An O atom (bonded to 3 In and 1 Zn; 3.12 Å from the defect) at an O vacancy holding one H (charge -1; as H on metal; the missing O was bonded to 1 In and 2 Zn; nearest metals Zn at 1.9 Å, Zn at 2.2 Å, In at 2.4 Å, In at 2.8 Å and Zn at 3.1 Å) in amorphous In-Ga-Zn oxide (In:Ga:Zn = 2:1:3) was studied in LAK on r2SCAN geometries (remark: such values missed their lab check; a learned potential made the glass; it may ionize in a larger cell; metals trap two of the electrons, and in HSE06 such forms are almost never as stable as charge +1), where its ¹⁷O C_Q equals 2.42 MHz.
an isolated neutral Kr–Zr atom pair (lowest-energy state found, classical scattering from the repulsive branch, as a function of c.m. collision energy) was studied in scalar-relativistic CCSD(T) (remark: not checked against measurements), where its diffusion cross section at 100 eV equals 5.09 Å², its diffusion cross section at 300 eV equals 3.06 Å², its diffusion cross section at 1000 eV equals 1.58 Å² and its diffusion cross section at 3000 eV equals 0.828 Å².